Calculations on CrHf on amorphous HfO2 with r²SCAN (remark: a learned potential made the glass) yield a work function of the parted electrode of 3.52 eV and a unrelaxed work of separation of 3.28 J/m².
Calculations on the a-HfO$_{2}$–zirconium interface with r²SCAN (remark: a learned potential made the glass) yield a work function of the parted electrode of 3.40 eV and a unrelaxed work of separation of 3.76 J/m².
Calculations on OsSi3 on amorphous HfO2 with r²SCAN (remark: a learned potential made the glass) yield a work function of the parted electrode of 4.70 eV and a unrelaxed work of separation of 1.93 J/m².
Calculations on the a-HfO$_{2}$–Ta$_{3}$Lu interface with r²SCAN (remark: a learned potential made the glass) yield a work function of the parted electrode of 3.27 eV and a unrelaxed work of separation of 3.75 J/m².
With r²SCAN, we obtain for OsTa on amorphous Al2O3 (remark: a learned potential made the glass) a work function of the parted electrode of 4.01 eV and a unrelaxed work of separation of 2.96 J/m².
With r²SCAN, we obtain for the a-HfO$_{2}$–AuMo interface (remark: a learned potential made the glass) a work function of the parted electrode of 4.46 eV and a unrelaxed work of separation of 1.27 J/m².
Calculations on the a-ZrO$_{2}$–Au$_{3}$Tc interface with r²SCAN (remark: a learned potential made the glass) yield a work function of the parted electrode of 4.94 eV and a unrelaxed work of separation of 0.683 J/m².
Calculations on the a-HfO$_{2}$–AuNi interface with r²SCAN (remark: a learned potential made the glass) yield a work function of the parted electrode of 4.84 eV and a unrelaxed work of separation of 1.04 J/m².
Calculations on Co on amorphous HfSiO4 with r²SCAN (remark: a learned potential made the glass) yield a work function of the parted electrode of 4.39 eV and a unrelaxed work of separation of 1.24 J/m².
With r²SCAN, we obtain for Zr3W on amorphous Al2O3 (remark: a learned potential made the glass) a work function of the parted electrode of 3.34 eV and a unrelaxed work of separation of 3.74 J/m².
Calculations on Ag3Al on amorphous HfSiO4 with r²SCAN (remark: a learned potential made the glass) yield a work function of the parted electrode of 4.16 eV and a unrelaxed work of separation of 0.488 J/m².
With r²SCAN, we obtain for the a-Al$_{2}$O$_{3}$–magnesium interface (remark: a learned potential made the glass) a work function of the parted electrode of 3.62 eV.
Calculations on the a-HfO$_{2}$–Hf$_{3}$Ta interface with r²SCAN (remark: a learned potential made the glass) yield a work function of the parted electrode of 3.53 eV and a unrelaxed work of separation of 4.12 J/m².
With r²SCAN, we obtain for Al3Hf on amorphous HfO2 (remark: a learned potential made the glass) a work function of the parted electrode of 4.12 eV and a unrelaxed work of separation of 2.11 J/m².
Calculations on La3Ti on amorphous HfO2 with r²SCAN (remark: a learned potential made the glass) yield a work function of the parted electrode of 2.74 eV.
Calculations on the a-HfO$_{2}$–Ni$_{3}$Ta interface with r²SCAN (remark: a learned potential made the glass) yield a work function of the parted electrode of 4.33 eV and a unrelaxed work of separation of 2.40 J/m².
Calculations on the a-Al$_{2}$O$_{3}$–Ru$_{3}$Mn interface with r²SCAN (remark: a learned potential made the glass) yield a work function of the parted electrode of 4.49 eV and a unrelaxed work of separation of 1.59 J/m².
With r²SCAN, we obtain for Nb3Ti on amorphous ZrO2 (remark: a learned potential made the glass) a work function of the parted electrode of 3.80 eV and a unrelaxed work of separation of 3.60 J/m².
Calculations on the a-HfO$_{2}$–BeMg interface with r²SCAN (remark: a learned potential made the glass) yield a work function of the parted electrode of 3.64 eV and a unrelaxed work of separation of 2.07 J/m².
Calculations on the a-Al$_{2}$O$_{3}$–HfV interface with r²SCAN (remark: a learned potential made the glass) yield a work function of the parted electrode of 3.56 eV and a unrelaxed work of separation of 3.71 J/m².
Calculations on the a-ZrO$_{2}$–Ir$_{3}$Si interface with r²SCAN (remark: a learned potential made the glass) yield a work function of the parted electrode of 4.97 eV and a unrelaxed work of separation of 1.95 J/m².
Calculations on the a-Al$_{2}$O$_{3}$–W$_{3}$Zr interface with r²SCAN (remark: a learned potential made the glass) yield a work function of the parted electrode of 3.56 eV and a unrelaxed work of separation of 2.93 J/m².
With r²SCAN, we obtain for SrTi on amorphous ZrO2 (remark: a learned potential made the glass) a work function of the parted electrode of 2.84 eV and a unrelaxed work of separation of 3.38 J/m².
Calculations on the a-Al$_{2}$O$_{3}$–rhenium monosilicide interface with r²SCAN (remark: a learned potential made the glass) yield a work function of the parted electrode of 4.73 eV and a unrelaxed work of separation of 1.36 J/m².